With DFT (r2SCAN), we obtain for the cesium rubidium palladium fluoride Cs2RbPdF6 [I4/mmm, tetragonal] a distance between the nearest palladium and fluorine atoms of 1.96 Å, a distance between the nearest rubidium and fluorine atoms of 2.63 Å and a distance between the nearest cesium and fluorine atoms of 3.26 Å.
Calculations on PuCBr [C2/m, monoclinic] with r2SCAN+rVV10 yield a Pu 6d contribution to N(EF) in states per eV per Pu atom of 0.036, a Pu 5f contribution to N(EF) in states per eV per Pu atom of 0.37, a C 2p contribution to N(EF) in states per eV per C atom of 0.027 and a Br 4p contribution to N(EF) in states per eV per Br atom of 0.011.
With hybrid DFT (HSE06), we obtain for the thallium uranium titanium sulfide Tl3U3TiS8 [R-3m, rhombohedral] a calculated band gap in one spin channel of 2.89 eV.
Calculations on the magnesium tin iodide Mg2SnI6 [C2/m, monoclinic] with r2SCAN+rVV10 yield a Bader volume averaged over Mg sites of 6.6 Å³, a Bader volume averaged over Sn sites of 24.6 Å³ and a Bader volume averaged over I sites of 48.6 Å³.